{"formula": "Ru(0001) fully covered with fcc-site H", "case": "surface Ru atom (bonded to 4 H and 9 Ru, and to Al of the adsorbate; 0.2 Å above the adsorbate-free surface's top heavy atom; one of 2 alike) beside intact adsorbed AlH3(NMe3), at a coverage of 0.99/nm²", "xc": "RPBE ΔSCF on r2SCAN+rVV10 geometries", "remark": "its lab check passed, but had no case like this", "Ru 3d5/2 binding energy (referenced to the Fermi level, calibrated to one measured line) [eV]": 279.96, "Ru 3d5/2 binding energy shift relative to the substrate peak [eV]": -0.03}